Computed values

Formula & Symmetry & System & Functional & Remark & Result \\
\hline
polar orthorhombic (Pca21) HfO2 with Mg on 3.12% of the cation sites and compensating vacancies on 1.56% of the O sites & - & (111) film at 0% biaxial strain, one quasi-random Hf31MgO63 cell, single domain, axis 1 the long one and 3 along the polarization as counted from fluorite & PBEsol & not checked against measurements & piezoelectric constant d33,f of a clamped film (along its normal) -1.55 pm/V \\
6.25 cat% Sr-doped polar orthorhombic ZrO$_2$ (Pca21) with charge-compensating vacancies on 3.12% of the oxygen sites and dopants sequentially filling neighboring cation layers perpendicular to the c axis & - & unstrained Zr$_{30}$Sr$_2$O$_{62}$ supercell & r2SCAN & not checked against measurements & mean optical permittivity 4.90 \\
gas-phase adduct of WOF$_4$ with N$_2$H$_4$ preceding protonolysis to WO(NH$_2$NH)F$_3$ and HF & - & S = 0 & ωB97X-D3(BJ) & - & H-F distance (bond that the reaction forms) 2.42 Å; H-F Mayer bond order (bond that the reaction forms) 0.00 \\
layered hexagonal Al$_{0.75}$Sc$_{0.25}$N (layers constrained to be planar) co-doped with 2.08% Zn on the cation sublattice and 2.08% O on the anion sublattice & - & zero pressure, one Al$_{35}$Sc$_{12}$ZnN$_{47}$O SQS & LDA & not checked against measurements & lattice constant a 3.376 Å; lattice constant c 4.207 Å \\
a-InZnO (In:Zn = 1:3) & - & O atom (bonded to 1 In and 3 Zn; 3.01 Å from the defect) at an O vacancy (charge 0; the missing O was bonded to 2 In and 1 Zn; nearest metals Zn at 1.6 Å, In at 1.9 Å, In at 2.3 Å, Zn at 2.7 Å and Zn at 3.1 Å) & r2SCAN & such values missed their lab check; a learned potential made the glass; it may ionize in a larger cell; the sign means little, as η is near 1 & quadrupole coupling C_Q of ¹⁷O -2.11 MHz; field-gradient asymmetry η 0.99 \\
(111) face of silicon with one hydrogen atom chemisorbed on each outermost atom & - & band of the Mo-Cl stretch of Cl bonded to Mo (mixed with the skeletal bend at Mo bonded to Cl, two O and Si; one mode per cell) at the reacting site after the step Si-H* + MoO2Cl2 → Si-MoO2Cl* + HCl, 1.2 nm² surface cell & r²SCAN+rVV10 & the product may have lower forms & harmonic wavenumber 441 cm-1; harmonic wavenumber with D in place of H 441 cm-1 \\
the reaction Ru(acac)3* → Ru(CH3C(O)CHC(CH2)O)(acac)2* + H* on Ru(0001) precovered with 12.6 Si per nm² & - & 1.59 nm² cell, acac: acetylacetonate & r²SCAN+rVV10//rev-vdW-DF2 & the same calculation in rev-vdW-DF2 missed its lab check on clean surfaces' barriers; the surface itself rearranges; an adsorbed state may be short-lived; the layer has a lower arrangement that the search missed; the barrier may be far too high, as the path may not begin at the reactant's lowest pose; the layer rearranges into a lower form than its reference; the search may have missed a lower arrangement of the layer; only an estimate, as no saddle converged & activation barrier from the adsorbed reactant 0.08 eV \\
the gas-phase dissociative electron attachment e⁻ + CrO2F2 → CrO2F + F⁻ & - & - & r²SCAN-D4//ωB97X-D3(BJ) & not checked against measurements; the double hybrid and the other functionals disagree & thermochemical threshold energy at 0 K 1.49 eV \\
the reaction Ir(acac)(CO)2* → Ir(acac)(CO)* + CO* on Ir(111) precovered with 1.2 acac per nm² & - & 1.61 nm² cell, acac: acetylacetonate & harmonic transition-state theory on optB88-vdW//rev-vdW-DF2 & the same calculation in rev-vdW-DF2 missed its lab check on clean surfaces' barriers; may be too fast, as any rise to the separated fragments isn't counted & log10 of the forward rate constant in s⁻¹ (200 °C) 8.9; log10 of the forward rate constant in s⁻¹ (300 °C) 9.7; log10 of the forward rate constant in s⁻¹ (400 °C) 10.3; log10 of the reaction probability per collision from the gas (300 °C, if the layer doesn't block it) 0.0 \\
tetragonal (P42/nmc) Hf0.5Zr0.5O2 with Gd on 6.25% of the cation sites, Sc on 6.25% of the cation sites and compensating vacancies on 3.12% of the O sites & - & stress-free, one quasi-random Hf14Zr14Gd2Sc2O62 cell & r²SCAN+rVV10 & this method missed its lab check; the tetragonal cell is distorted, and is tetragonal only on average & mean static permittivity (at fixed strain) 34.3; lowest principal static permittivity (at fixed strain) 21.5; middle principal static permittivity (at fixed strain) 36.6; highest principal static permittivity (at fixed strain) 44.7 \\
α-cristobalite SiO$_2$(101) with 4.9 Q3 silanols per nm² & - & etch step (*O)3Si(OH) + HF(g) → (*O)3SiF + H2O(g) (HF replacing OH), 1.63 nm² supercell & r²SCAN+rVV10 & this method missed its lab check on barriers & activation barrier (from the adsorbed state) 1.22 eV; transition-state energy (relative to the separated reactants) 0.52 eV; reverse barrier (from the adsorbed products) 1.15 eV \\
decomposition of adsorbed CH$_3$C(O)$_2$CHC(CH$_3$)O to adsorbed CH$_3$C(CH)O and adsorbed CH$_3$C(O)O on the Rh(111) surface & - & - & harmonic transition-state theory on RPBE//rev-vdW-DF2 & - & log10 of the forward rate constant in s⁻¹ (200 °C) 13.0; log10 of the forward rate constant in s⁻¹ (300 °C) 13.1; log10 of the forward rate constant in s⁻¹ (400 °C) 13.1; log10 of the backward rate constant in s⁻¹ (300 °C, per site at unit coverages) -5.5 \\
gas-phase reaction Mo(iBu)Cl5 → MoCl5 + iBu & - & - & r²SCAN-D4//PBE0-D3(BJ) & - & bond dissociation enthalpy at 298 K 57.0 kJ/mol \\
aluminum replacing hafnium paired with a vacancy of oxygen at the 180-degree domain wall on (010) in polar orthorhombic (Pca21) HfO$_2$ & - & tetragonal mode preserved across the wall, polar layers in registry, q = +1, defect pair at (0, 0, 0) and (-0.25, -0.25, -0.25) in the nonpolar parent cell, 3-fold coordinated O site, one pair per 53 Å² of wall & r²SCAN on r²SCAN+rVV10 geometries & not checked against measurements; the defect partly reverses its neighbours; the wall slides freely from some places; uncorrected for its images' field, which can attract the wall & binding energy to the wall (positive if they attract) 0.886 eV \\
gas-phase reaction AuMe(PMe3) → AuMe + PMe3 & - & - & PBE0-D3(BJ) & this method missed its lab check & bond dissociation enthalpy at 298 K 196.8 kJ/mol; reaction entropy at 298 K and 1 bar 147 J/(mol K) \\
gas-phase reaction In(NEt2)3 + H2S → In(NEt2)2(SH) + HNEt2 & - & - & transition-state theory on PBE0-D3(BJ)//ωB97M-V & not checked against measurements; the reactants first form a complex; the barrier from the reactants' complex may be much higher & log10 of the rate per molecule in s⁻¹ under 100 Pa of the co-reactant (200 °C) 4.7; log10 of the rate per molecule in s⁻¹ under 100 Pa of the co-reactant (300 °C) 4.1; log10 of the rate per molecule in s⁻¹ under 100 Pa of the co-reactant (400 °C) 3.7 \\
bare monoclinic HfO2(-111) & - & Cl atom (in Cl3Si; bonded to Si, and to Hf of the surface; one of 2 alike) of reacted SiCl4 (split into Cl3Si (on Hf and O) and Cl (on Hf)), coverage 0.76 per nm² & r²SCAN+rVV10 & other products may be lower & bond length Cl-Si 2.06 Å; bond length Cl-Hf (to the surface) 3.07 Å; height above the adsorbate-free surface's top heavy atom 1.8 Å \\
gaseous MoBr3 & - & name: molybdenum tribromide & ωB97M-V without VV10//ωB97X-D3(BJ) & not checked against measurements & mean static electronic polarizability 16.1 Å³ \\
ordered Hf$_{0.5}$Zr$_{0.5}$O$_2$ & Pc & Ga on the Hf site (Ga$_\text{Hf}$), polar orthorhombic phase, Hf and Zr in alternate (001) planes, charge +1, spin 1, about C1 symmetry, nucleus: Hf with 7 O at 2.02 to 2.23 Å, 3.76 Å from the atom with the most spin & HSE06 & a lower, rearranged state exists; the isotropic part lacks core polarization & isotropic ¹⁷⁷Hf hyperfine coupling a -12.9 MHz; axial ¹⁷⁷Hf hyperfine coupling b (A∥ = a + 2b) -0.32 MHz \\
reaction of [In(H$_2$O)$_6$]³⁺ with NCS⁻ in water to give [In(NCS)(H$_2$O)$_5$]²⁺ and H$_2$O & - & ligand, in any protonation state: thiocyanate & PBE0-D3(BJ)/SMD//B3LYP-D4 with no outer waters & the same calculation in ωB97M-V/SMD missed its lab check; the method's mean absolute error on like measurements is 8.8 log units & log10 of the binding constant at 25 °C 10.1 \\
β-Si3N4 & P63/m & Ti on Si's site next to interstitial H, charge 0, spin 1/2, about Cs symmetry, nucleus: Ti with 5 N at 1.91 to 2.54 Å and 1 H at 2.32 Å, part of the defect and with the most spin & r²SCAN on HSE06 geometries & transition-metal guests' couplings missed their lab check; much of the isotropic part may be the PAW potential's error; the orbital term is left out, and may be large; in a test radical the isotropic part was over 25% off the all-electron value & isotropic ⁴⁷Ti hyperfine coupling a 26.3 MHz \\
gaseous IrCp(CNMe) & - & name: (cyclopentadienyl)(methyl isocyanide)iridium & ωB97M-V without VV10//ωB97X-D3(BJ) & not checked against measurements; a ground state's spin is unsure & mean static electronic polarizability 20.2 Å³ \\
Au & Fm$\bar{3}$m & vacancy-mediated jump of one Hf solute atom into an adjacent vacant Au site, d = 2.92 Å, Δ(x, y, z) = (0, 0.5, 0.5) in fractional coordinates & RPBE & not checked against measurements; may depend on the cell's size & energy barrier 1.08 eV \\
vacant O site in amorphous In–Ga–Zn oxide (In:Ga:Zn = 5:1:6) & - & averaged across sites & DD-PBE0 & a learned potential made the glass; not checked against measurements; only 10 of 28 sites gave a value; in r2SCAN it would probably ionise first at most sites; a larger cell would probably lower r2SCAN's barrier at most sites & lowest single-hop barrier (charge 0, the vacancy moves) 1.89 eV \\
amorphous Al$_2$O$_3$ with 7.2 OH per 100 Å² of surface & - & reaction O-H* + MoCp2H2 → O-MoH2(C5H5)* + CpH (MoCp2H2 = bis(cyclopentadienyl)dihydridomolybdenum) at a full inhibitor layer of bis(dimethylamino)dimethylsilane (bound by SiMe2(NMe2)2 + H* → SiC4H12N* + C2H7N; 1.8 per nm²), supercell area 1.11 nm², p$_{gas}$ = 10 Pa & transition-state theory on ωB97M-V//r²SCAN+rVV10 & not checked against measurements; one patch of a glass that a learned potential made; the slab has a lower form; with estimated vibrations & log10 of the net rate per site in s⁻¹, ignoring competing reactions (150 °C) -25.5; log10 of the net rate per site in s⁻¹, ignoring competing reactions (250 °C) -20.8; log10 of the net rate per site in s⁻¹, ignoring competing reactions (350 °C) -17.6 \\
Ga$_2$O$_3$ in the amorphous state & - & O atom (bonded to 3 Ga; 3.35 Å from the defect) at an O vacancy holding two H (charge +2; as one H on metal and a hydroxyl; the missing O was bonded to 3 Ga; nearest metals Ga at 1.8 Å, Ga at 1.9 Å, Ga at 2.4 Å, Ga at 3.1 Å and Ga at 3.5 Å) & r2SCAN & not checked against measurements; a learned potential made the glass; without the cell's charged background, about 0.2 eV higher per unit of positive charge; with the core hole its sign may differ & initial-state O 1s binding-energy shift (relative to its element's mean in the defect-free film) 0.10 eV; initial-state O 1s binding-energy shift (relative to the same atom without the defect) -0.05 eV \\
dissociative attachment process e + LaBr$_2$(NH$_2$) → Br + LaBr(NH$_2$)⁻ in the gas phase & - & - & CCSD(T)//ωB97X-D3(BJ) & not checked against measurements & thermochemical threshold energy at 0 K 3.54 eV \\
gas-phase reaction La(SiMe3)Cl2 → LaCl2 + SiMe3 & - & - & ωB97M-V//PBE0-D3(BJ) & not checked against measurements & bond dissociation enthalpy at 298 K 240.5 kJ/mol; Gibbs energy of reaction at 298 K and 1 bar 191 kJ/mol; Gibbs energy of reaction at 500 K and 1 bar 155 kJ/mol; Gibbs energy of reaction at 700 K and 1 bar 119 kJ/mol \\
gas-phase reaction Al(C2H5)3 → Al(C2H5)2(CH2) + CH3 & - & - & a collision-limit estimate on ωB97M(2)//PBE0-D3(BJ) with Lindemann falloff & not checked against measurements & log10 of an upper bound on the rate constant in s⁻¹ (300 °C, in 100 Pa of N2) -12.5 \\
MoBr$_4$* + SiI$_3$* -> MoBr$_3$* + SiBrI$_3$* on Si-terminated tetragonal MoSi$_2$ (112) & - & - & rev-vdW-DF2 & this method missed its lab check; close to its periodic image, so may depend on the cell's size; the path may rise further; only an estimate, as no saddle converged & activation barrier from the separately adsorbed reactants 1.59 eV \\
the gas-phase dissociative electron attachment e⁻ + ReF2 → ReF⁻ + F & - & - & PBE0-D3(BJ)//ωB97X-D3(BJ) & not checked against measurements & thermochemical threshold energy at 0 K 4.26 eV \\
In-Ga-Zn oxide (amorphous, 1:3:2 metal atomic ratio) & - & Ga atom (neighbours O at 1.83, 1.85, 1.95 and 1.96 Å; nearest metal Zn at 2.91 Å; 7.13 Å from the defect) at an O vacancy holding one H (charge 0; as H on metal; the missing O was bonded to 2 Ga and 1 Zn; nearest metals Ga at 1.9 Å, Zn at 1.9 Å, Ga at 2.5 Å, Ga at 3.2 Å and In at 3.4 Å) & HSE06 on r²SCAN geometries & a learned potential made the glass; this form is never the stable one in HSE06 & net s spin on the atom (in its PAW sphere) 0.002 electrons; net p spin on the atom (in its PAW sphere) 0.002 electrons; net d spin on the atom (in its PAW sphere) 0.000 electrons \\